| compound | method | remark | result |
|---|---|---|---|
| Ti5Al2C3 (0001) on top of HfN (100) | r2SCAN+rVV10 | - | work of separation 2.47 J m-2; shortest distance across the interface 2.88 Å; ΔΦ (Ti5Al2C3 relative to HfN) 2.50 eV |
| hexagonal C (0001) on top of hexagonal BN (0001) | r2SCAN+rVV10 | this method failed a lab check: work of separation | work of separation 0.425 J m-2 |
| Fm-3m CaO(100) on Aea2 Si2CN4(100) | r2SCAN+rVV10 | - | work of separation 1.64 J m-2; shortest distance across the interface 1.70 Å; interfacial dipole shift -3.87 eV |
| P-3m1 MgAl2C2(10-11) on F-43m ZnS(110) | r2SCAN+rVV10 | - | work of separation 0.740 J m-2; shortest distance across the interface 2.08 Å; interfacial dipole shift -1.30 eV |
| Ta (100) on top of CaSe (100) | r2SCAN+rVV10 | this method failed a lab check: work of separation | work of separation 1.09 J m-2 |
| Pnma YF3(010) on Fm-3m HfO2(110) | r2SCAN+rVV10 | - | work of separation 1.27 J m-2; shortest distance across the interface 2.03 Å; interfacial dipole shift 0.654 eV |
| PbSe (100) on top of Cu2ZnGeTe4 (001) | r2SCAN+rVV10 | - | work of separation 0.636 J m-2; shortest distance across the interface 2.43 Å |
| Al (111) deposited on NaF (001) | r2SCAN+rVV10 | this method failed a lab check: a work of adhesion's change between two substrates | work of separation 0.290 J m-2; work of adhesion (capped at twice the metal surface energy) 0.286 J m-2; contact angle (CA) 136 ° |